DFT results

crystal, case, method, remark, "removal energy at the easiest site found, with any ligands taken from the surface [eV]"
Si(100)(2×1)-H (one H atop each dimer atom) with 5.1 I per nm² substituted for H, "removal of one surface atom as SiI2(g), 1.18 nm² cell", HSE06//r2SCAN+rVV10, not checked against measurements; an upper bound, 5.21